Simulation summary

PtF<sub>6</sub>···SiH<sub>3</sub>N(CH<sub>3</sub>)<sub>2</sub> reactant complex on the gas-phase ligand-exchange pathway to Pt(N(CH<sub>3</sub>)<sub>2</sub>)F<sub>5</sub> + SiH<sub>3</sub>F, triplet multiplicity by ωB97X-D3(BJ) => S − S(separated reactants) at 298 K and 1 bar -142.8 J/(mol K), total Hirshfeld charge of the reactant 1 fragment -0.58 e, summed atomic spin populations Σρ_spin of the reactant 1 fragment 1.02
MgAl<sub>2</sub>O<sub>4</sub> in the amorphous state, reaction Al-O + HF → Al-F + H-O of one molecule with one Al-O bond, at one 1.76 Å bond picked for a low transition state, with the attacked Al bonded to 4 O, and the leaving O to 2 Al and 1 Mg at angles of 109° and 151° to the bond, before the molecule comes by r2SCAN+rVV10 (remark: a learned potential made the glass) => QTAIM charge of the attacked Al center 2.48 e, leaving O Bader charge -1.66 e
zinc blende SiGe (F-43m), gallium–phosphorus complex (GaSi–PGe), an ordered alloy, charge 0, C3v symmetry, atom: the defect's P, with 3 Si and 1 Ga as neighbours by r2SCAN => ω<sub>E</sub> (stiffest axis, all other atoms clamped) 328 1/cm, middle principal Einstein frequency of the atom with the rest of the lattice held fixed 328 1/cm, ν̃_E (softest axis, all other atoms fixed) 311 1/cm
(0001) face of beta-Si<sub>3</sub>N<sub>4</sub> bearing 6.0 chlorine atoms and 6.0 NH groups per square nanometer, etch step (*N)SiCl3 + HCl(g) → *NH + SiCl4(g) (HCl breaking the last Si-N back bond; once the site has reacted with 2 HCl), cell area 1.50 nm² by r2SCAN+rVV10 (remark: this method missed its lab check on barriers; includes the strain of a crowded layer) => energy barrier from the adsorbed reactants to the transition state 1.30 eV, energy of the transition state with respect to the infinitely separated reactants 1.13 eV, backward activation energy E<sub>a</sub>,b (adsorbed products as reference) 2.65 eV, overall activation energy (maximum energy rise from any state to any later state, desorption included) 1.30 eV
ruthenium metal (P6<sub>3</sub>/mmc), Ti_Ru-B_i pair, periodic simulation cell of 96 sites by RPBE on rescaled r2SCAN geometries (remark: not checked against measurements; only an order of magnitude, with no vibrational entropy) => equilibrium log₁₀[c<sub>pair</sub>/(c<sub>1</sub> c<sub>2</sub>)] in dilute solution at 100 °C (c<sub>1</sub> and c<sub>2</sub> for unpaired atoms, all concentrations per host atom) 2.9, equilibrium log₁₀[c<sub>pair</sub>/(c<sub>1</sub> c<sub>2</sub>)] in dilute solution at 400 °C (c<sub>1</sub> and c<sub>2</sub> for unpaired atoms, all concentrations per host atom) 2.2
Pca2₁ Hf<sub>0.5</sub>Zr<sub>0.5</sub>O<sub>2</sub> with 3.12% Ba on cation sites, compensated by vacancies on 1.56% of O sites, ε = -2% (biaxial), (001) film, Zr<sub>16</sub>Hf<sub>15</sub>BaO<sub>63</sub> SQS supercell, uniform P reversal, oxygen moving across the cation planes via a Pbcm structure by r2SCAN+rVV10 (remark: this method missed its lab check; real films switch at far lower fields) => ideal coercive field from the steepest point of the switching energy profile, forward 17.6 MV/cm, intrinsic coercive field for backward switching, from the steepest slope of the energy path 19.5 MV/cm
(110) surface of germanium with every outermost atom terminated by a single hydrogen atom, etch step (*Ge)(*GeH)2GeH + NH3(g) → (*GeH)2GeH(NH2) + *GeH (NH3 breaking the Ge-Ge back bond), cell area 1.36 nm² by transition-state theory on r2SCAN+rVV10 (remark: this method missed its lab check on barriers) => log₁₀ of the barrier-crossing rate (s⁻¹ per free site) from the gas phase at 25 °C and 1 Torr -16.5, log₁₀ of the barrier-crossing rate (s⁻¹ per free site) from the gas phase at 250 °C and 1 Torr -8.4, log₁₀ of the barrier-crossing rate (s⁻¹ per free site) from the gas phase at 600 °C and 1 Torr -3.9, log10 of the rate constant in s⁻¹ for passage from the adsorbed state through the TS at 25 °C -10.3
MoOCl<sub>4</sub>* → MoOCl<sub>3</sub>* + Cl* on Mo(110) precovered with 8.0 Cl/nm², supercell area of 1.12 nm² by RPBE//rev-vdW-DF2 (remark: this method puts whole depositions too far uphill; the layer rearranges into a higher form than its reference, and a lower one may exist; an adsorbed state may be short-lived) => reaction energy relative to isolated adsorbed species, without coadsorbate interactions 0.72 eV
(110) surface of silicon with every outermost atom terminated by a single fluorine atom, etch step (*Si)SiF3 + H2O(g) → *SiH + SiF3(OH)(g) (H2O breaking the last Si-Si back bond; once the site has reacted with 2 F2), cell area 1.25 nm² by transition-state theory on RPBE//r2SCAN+rVV10 (remark: r2SCAN+rVV10 missed its lab check on barriers) => log₁₀ of the barrier-crossing rate (s⁻¹ per free site) from the gas phase at 25 °C and 1 Torr -21.2, log₁₀ of the barrier-crossing rate (s⁻¹ per free site) from the gas phase at 250 °C and 1 Torr -11.7, log₁₀ of the barrier-crossing rate (s⁻¹ per free site) from the gas phase at 600 °C and 1 Torr -6.5
amorphous Ga-Zn oxide (Ga:Zn = 1:1), O atom (bonded to 2 Ga and 1 Zn; to 2 Ga and 2 Zn without the defect; 3.00 Å from the defect) at interstitial H (charge +1; as a hydroxyl; nearest metals Ga at 2.4 Å, Zn at 2.6 Å, Zn at 2.9 Å, Ga at 3.2 Å and Zn at 3.2 Å) by r2SCAN (remark: not checked against measurements; a learned potential made the glass; includes a lasting rearrangement of the glass; without the cell's charged background, about 0.2 eV higher per unit of positive charge; with the core hole its sign may differ) => initial-state ΔBE(O 1s) vs. the O mean in the defect-free film 0.22 eV, ΔE<sub>B</sub>(O 1s, initial state) with respect to the same site in the defect-free cell -0.57 eV
zinc-blende InP (F-43m), P on In's site, charge +1, spin 1/2, about C3v symmetry, nucleus: In with 4 P at 2.54 to 2.65 Å, 4.8 Å from the atom with the most spin, mean of 6 alike by PBEsol on HSE06 geometries (remark: its structure isn't quite that of the measured centre) => atomic spin population (Voronoi partitioning) 0.002 electrons
single O atom inserted into amorphous Ti<sub>42</sub>Si<sub>8</sub>N<sub>50</sub>, mean of the values at each cell's most stable position by r2SCAN (remark: a most stable site has a host atom moved to another place, and a lower one may have been missed; a learned potential made the glass) => CN of O 2.7
the reaction H2* → 2 H* on Si-terminated TaSi2(10-12) precovered with 5.2 Cl per nm², 1.53 nm² cell by rev-vdW-DF2 (remark: not checked against measurements) => reaction energy relative to isolated adsorbed species, without coadsorbate interactions -0.41 eV
amorphous phase of InGaZnO<sub>4</sub> (3 K/ps quench), Ga atom (bonded to 4 O; 3.13 Å from the defect) at an O vacancy with one H 3.6 Å away (charge -1; as H on metal; the missing O was bonded to 2 In and 1 Zn; the metals nearest to the vacant site are Zn at 1.4 Å, Ga at 1.5 Å, In at 2.4 Å, Zn at 2.9 Å and Zn at 3.5 Å) by r2SCAN (remark: not checked against measurements; a learned potential made the glass; metals trap two of the electrons, and in HSE06 such forms are almost never as stable as charge +1; without the cell's charged background, about 0.2 eV higher per unit of positive charge; with the core hole its sign may differ) => initial-state ΔBE(Ga 1s) vs. the Ga mean in the defect-free film -0.52 eV, ΔE<sub>B</sub>(Ga 1s, initial state) with respect to the same site in the defect-free cell 0.04 eV
HfB2 (P6/mmm), dissolved Pt, rich limits set by the pure elements or spontaneous vacancies, ignoring other compounds by RPBE on r2SCAN geometries (remark: the same calculation in r2SCAN missed its lab check; may not be converged with the cell's size; this route is in doubt) => equilibrium E<sub>a</sub> for Hf-vacancy-assisted diffusion from the ground-state site, Hf-rich 11.54 eV, Q (V_Hf mechanism, equilibrium, B-rich, from the most stable site) 5.58 eV
(101) surface of α-cristobalite SiO<sub>2</sub> with 4.9 Q³ silanols per nm², reaction O-AlMe(OH)* + H2O → O-Al(OH)2* + CH4 (co-reactant's ligand exchange; following O-H* + AlMe3 → O-AlMe2* + CH4 and then O-AlMe2* + H2O → O-AlMe(OH)* + CH4; the grafted Al is bonded to one O and one OH of the surface), cell area 1.63 nm² by r2SCAN+rVV10 (remark: not checked against measurements; includes a rearrangement of the surface) => energy of adsorption of the unreacted species (exothermic taken as negative) -1.12 eV